DFT results

Q: What does RPBE against the same mixture give for ZrSiSb [P4/nmm, tetragonal] (compare: mixture)?
A: The RPBE formation energy with respect to the mixture of competing phases is 48 meV atom⁻¹.

Q: What does RPBE against the same mixture give for Li4Fe2Ti2O9 [Cmmm, orthorhombic] (compare: mixture)?
A: The RPBE formation energy with respect to the mixture of competing phases is 55 meV atom⁻¹.

Task: estimate the RPBE against the same mixture result for NbAl4 [P4/nmm] (compare: mixture).
Answer: RPBE formation energy with respect to the mixture of competing phases 26 meV atom⁻¹

Q: What does RPBE against the same mixture give for TlPb2CmTe4 [I4/mmm] (compare: mixture)?
A: The RPBE formation energy with respect to the mixture of competing phases is 52 meV atom⁻¹.

Q: What does RPBE against the same mixture give for Cu3MoO6 [P1, triclinic] (compare: mixture)?
A: The RPBE formation energy with respect to the mixture of competing phases is 84 meV atom⁻¹.

Task: estimate the RPBE against the same mixture result for ordered Ge0.5Si0.5O2 [R3, rhombohedral] (compare: mixture).
Answer: RPBE formation energy with respect to the mixture of competing phases -44 meV atom⁻¹

Task: estimate the RPBE against the same mixture result for Li4SbS2Br3 [P21/m, monoclinic] (compare: mixture).
Answer: RPBE formation energy with respect to the mixture of competing phases 5 meV atom⁻¹

Task: estimate the RPBE against the same mixture result for ScCo2B2 [I4/mmm, tetragonal] (compare: mixture).
Answer: RPBE formation energy with respect to the mixture of competing phases -11 meV atom⁻¹